Simulation summary

r²SCAN+rVV10 run on orthorhombic Cl2O5F2 [P212121] finished: mean atomic volume = 14.9 Å3/atom
r2SCAN run on tetragonal Ga4Cu3LiS8 (101) [P-4] finished: surface energy γ = 0.58 J/m2
r2SCAN run on tetragonal ZrK2RbTeBrF4 [I4mm] finished: formation energy per atom = -2.83 eV/atom
r²SCAN+DMFT at 600 K with a fixed double counting run on 3R-NbSe2 [R3m], double counting: fixed, kelvin: 600 finished: smaller of the magnetic-ion shares of the valence and conduction band edge states in DMFT, taken as 0 when no gap exists or a wide band sets it = 0.00 %
r2SCAN run on zircon-type ScAsO4 [I41/amd], (310) surface finished: surface energy γ = 0.86 J/m2
r²SCAN+rVV10 run on tetragonal TiBeN2 [I-42d] finished: formation energy per atom = -1.40 eV/atom
r2SCAN run on orthorhombic Ga2PtCaO5 [Cmcm] finished: density = 6.01 g/cm^3, ΔE vs. competing phases = 47 meV atom⁻¹, cohesive energy = 5.06 eV/atom
r2SCAN run on orthorhombic GaCoCr2 [Pmma] finished: net spin moment = 0.01 μB per atom